Crystal  Symmetry  System  Functional  Remark  Result  measured
orthorhombic KSnH  Ama2, #40  -  PET-OMAD-S (machine-learned potential)  -  average volume per atom 27 Å³ per atom  -
orthorhombic ordered Cd0.25Zn0.75Se0.25Te0.75  Amm2, #38  -  LDA  -  formation energy -0.4 eV atom⁻¹  -
Ba2RuAlO6  Fm-3m  -  GGA-PBEsol  not the ground state  density of states N(E) averaged over approximately E_F ± 0.2 eV 0.249 states/eV per atom; spin polarization near the Fermi level 41.67 %; G_H 100.0 GPa; modulus of elasticity (Hill average) 251.2 GPa; elastic stiffness constant C11 268.3 GPa; elastic stiffness constant C12 123.3 GPa  -
orthorhombic ordered Mg0.25Cd0.75Te  Pmm2, #25  -  HSE  without LO-TO splitting  highest Γ-point phonon frequency 251 cm-1  -
rhombohedral ordered Mg0.5Hg0.5S  R3m, #160  -  HSE12  -  calculated direct gap E_g,dir 2.018 eV  -
rhombohedral CsNa2P  R-3m, #166  -  LDA  -  formation energy -0.4 eV atom⁻¹  -
tetragonal ordered Ga0.5Al0.5N  P4/nmm, #129  -  PET-MAD-S 1.6 (machine-learned potential)  -  average volume per atom 9 Å³ per atom  -
orthorhombic LaV2CoIr  Cmcm, #63  -  r²SCAN  -  frequency of the lowest Γ-point optical mode (negative values denote imaginary frequencies) 103.2 cm-1  -
wurtzite zinc monoselenide  P63mc, #186  -  v2-sregTM  -  calculated direct gap E_g,dir 1.712 eV  band gap 2.83 eV (wurtzite, 300 K, direct)
Heusler LiPd2Si  -  -  SCAN  -  average volume per atom 13 Å³ per atom  -
AlIn3Si2S2  C2  -  mBEEF  -  hole eff. mass (directional harmonic avg.) 0.338 m_0; mixing enthalpy with respect to I-42d Al2SiS and I-42d In2SiS -8.032 meV atom⁻¹  -
rhombohedral BaB2GeO6  R-3, #148  -1.5% [0001] uniaxial strain  TM  -  average volume per atom 12 Å³ per atom  -